compound  case  functional  remark  result
gas-phase reaction Ga(OtBu)3 → Ga(OH)(OtBu)2 + Me2C=CH2  -  CCSD(T)//PBE0-D3(BJ)  not checked against measurements  ΔH_rxn at 298 K 63.0 kJ mol⁻¹
reaction [Ta(C3H2O4)(OH)3(H2O)] + C3H4O4 ⇌ [Ta(C3H2O4)(C3H3O4)(OH)2(H2O)] + H2O in aqueous solution  ligand, in any protonation state: malonate  r²SCAN-D4/SMD//B3LYP-D4 with 12 explicit outer waters  not checked against measurements, and ωB97M-V/SMD's mean absolute error on binding constants is 1.8 log units  log10(Keq) at T = 25 °C -1.7
amorphous TiO2 with 4.1 OH per nm²  reaction O-H* + Hf(MeCp)2Me2 → O-Hf(MeCp)2Me* + CH4 (Hf(MeCp)2Me2 = dimethylbis(methylcyclopentadienyl)hafnium), 1.46 nm² cell  rev-vdW-DF2//r²SCAN+rVV10  not checked against measurements; one patch of a glass that a learned potential made  ΔE_rxn (separated reactants → adsorbed products) -2.94 eV; E(separated products) − E(separated reactants) -2.69 eV; gaseous product desorption energy 0.25 eV
amorphous In-Zn oxide (In:Zn = 1:3)  Zn atom (bonded to 4 O at 1.87 to 2.07 Å), defect-free, quenched sample 4  r²SCAN with semicore states  such values missed their lab check; a learned potential made the glass  nuclear quadrupole coupling constant C_Q of ⁶⁷Zn -21.7 MHz